DFT results

* caesium silver bismuth chloride double perovskite: SCAN bulk modulus 30 GPa